Computed values

Formula  Symmetry  System  Theory  Remark  Result
transition state of the gas-phase reaction Hf(N(CH3)2)3Cp + cyclo[NHSiH2NHSiH2] → Hf(cyclo[NSiH2NHSiH2])(N(CH3)2)3 + CpH  -  singlet path; second reactant: a molecular model of a silazane ring of two Si; surface modeled: silicon nitride  ωB97X-D3(BJ)  -  absolute frequency of the imaginary mode 1289 cm⁻¹; Hirshfeld group charge Q of the atoms originating from the first reactant 0.02 e
SiIOC(CH$_{3}$)(CHC(CH$_{3}$)(O))* → SiOC(CH$_{3}$)(CHC(CH$_{3}$)(O))* + I* on Si-terminated NiSi$_{2}$(111)  -  -  optB88-vdW//rev-vdW-DF2  not checked against measurements  ΔE$_{rxn}$ (species adsorbed separately) -0.08 eV
the aqueous conversion of [Fe(C6H4O2)(H2O)4] (octahedral, quintet, ligand bound by 2 phenolic O) to [Fe(C6H5O2)(OH)(H2O)2] (trigonal bipyramidal, quintet, ligand bound by 1 phenolic O and 1 phenolic OH, protonated at coordinated phenolic O)  -  balanced by liquid water; ligand, in any protonation state: catecholate  PBE0-D3(BJ)/SMD//B3LYP-D4 with no outer waters  not checked against measurements  ΔG⦵ at 25 °C 4.7 kJ/mol
o-ZrO$_{2}$ (Pca2₁, polar)  -  (101)-oriented film, ε = -3% (biaxial), monodomain, x1 along the long cell axis, x3 along P referenced to fluorite  r²SCAN  not checked against measurements  piezoelectric modulus d$_{33}$,f of a laterally clamped film along the surface normal -8.97 pm/V
gas-phase reaction PH2(SiH3) → PH2 + SiH3  -  -  a collision-limit estimate on CCSD(T)//PBE0-D3(BJ)  not checked against measurements  log10 of the upper limit to the high-pressure-limit rate constant (s⁻¹) at 200 °C -14.5; log10 of the upper limit to the high-pressure-limit rate constant (s⁻¹) at 300 °C -8.9; log10 of the upper limit to the high-pressure-limit rate constant (s⁻¹) at 400 °C -5.0
amorphous InGaZnO4 of low density (5.53 g/cm³)  -  24 Zn atoms, defect-free, quenched sample 8  r²SCAN  not checked against measurements; a learned potential made the glass  atom-to-atom spread (1σ) of the initial-state Zn 1s shift 0.31 eV; most negative deviation of the initial-state zinc 1s binding energy from its mean -0.62 eV; maximum initial-state Zn 1s binding-energy shift relative to the mean over these atoms 0.52 eV
Ti at the Σ3 (111)[1$\bar{1}$0] symmetric tilt grain boundary in bcc Mo  -  substitutional at Mo site, 2.91 solute atoms/nm²  r²SCAN  the solute's site lies off the boundary plane  minimum Ti-Mo internuclear distance 2.68 Å; Ti solute Bader net charge 1.20 e; normal expansion relative to the clean grain boundary 0.00 Å
tetragonal TiAl  P4/mmm  randomly placed Al vacancies, 2.9 defects per 100 lattice sites, i.e. 6% of the Al sublattice  r2SCAN on PBEsol geometries  -  approx. Ti share of PDOS(E$_{F}$) 98 %; approx. Al share of PDOS(E$_{F}$) 2 %
gas-phase dissociation GeF4(PMe3)⁺ (in loosely held pieces) → GeF4 + PMe3⁺  -  -  ωB97M-V//ωB97X-D3(BJ)  not checked against measurements  ΔE$_{diss}$(0 K) 0.16 eV
diamond cubic Si  Fd-3m  Zn on Si's site next to a vacancy of Si, in its lowest form at each charge  HSE06  -  change in defect formation energy at -1.5% volumetric strain under hydrostatic deformation, charge state -1, Fermi level at the VBM -232 meV; change in defect formation energy at +1.5% volumetric strain under hydrostatic deformation, charge state -1, Fermi level at the VBM 205 meV; ΔE$_{f}$ at -2% biaxial strain in the (001) plane, lowest-energy defect orientation, q = -1, E$_{F}$ = E$_{VBM}$ -606 meV; ΔE$_{f}$ at +2% biaxial strain in the (001) plane, lowest-energy defect orientation, q = -1, E$_{F}$ = E$_{VBM}$ 96 meV; formation energy at -1% strain under [110] uniaxial stress relative to the unstrained crystal, charge state -1, energetically most favourable orientation, Fermi level at the valence band maximum -235 meV; formation energy at +1% strain under [110] uniaxial stress relative to the unstrained crystal, charge state -1, energetically most favourable orientation, Fermi level at the valence band maximum -46 meV
methylated amorphous SiO2 (a model of SiOCH), with 2.8 Si-CH3 and 1.4 OH per nm²  -  Co(CO)3(NO) adsorbed, 1.45 nm² cell, gas at 10 Pa  transition-state theory on ωB97M-V//r2SCAN+rVV10  not checked against measurements; its electronic state is in doubt; one patch of a glass that a learned potential made; the slab may have a lower form  base-10 logarithm of the equilibrium fractional coverage of the intact adsorbate at 250 °C, without reactions -8.5
HfSiO4 on Si(001)  -  Si atom (bonded to 1 H at 1.48 Å and 3 Si at 2.34 to 2.38 Å; 0.6 Å into the Si from the interface) in a stack  PBEsol ΔSCF on HSE06 geometries  atoms' shifts narrowly missed their lab check; one small model of the interface; the frozen core made Si's shifts 12% too large in test molecules  Si 2p core-electron binding energy shift (ΔCEBE), with the average inside the silicon set to zero -0.07 eV; initial-state contribution to the Si 2p core-level shift relative to the mean line inside the Si -0.27 eV; final-state contribution to the Si 2p core-level shift relative to the mean line inside the silicon 0.20 eV